DFT results

compound  symmetry  functional  long-wavelength index of refraction  clamped-ion dielectric permittivity ε(∞)  refractive index at a wavelength of 589 nm  optical anisotropy Δn in the long-wavelength limit  birefringence value (Δn) at λ = 589 nm  reciprocal dispersive power
Zn2VO4  Imma  r2SCAN+U shifted to the HSE06 gap  2.17  4.73  2.26  0.247  0.299  16